Calculated properties

| compound | space group | functional | bulk modulus B_0 [GPa] |
|---|---|---|---|
| Ti4VO5 | C2/m | DFT-r2SCAN | 197 |
| Ni3TeO6 | R3 | r²SCAN+U | 182 |
| SrEuGa4H4 | P-3m1 | DFT-r2SCAN | 52 |
| Si2ON2 | Pnma | DFT-r2SCAN | 59 |
| YPd6In | P4/mmm | DFT-PBE | 132 |
| MgIr | Pm-3m | DFT-r2SCAN | 159 |
| WNi2Ir | Pmmn | DFT-r2SCAN | 297 |
| Rh2GaPb | P6_3/mmc | DFT-r2SCAN | 144 |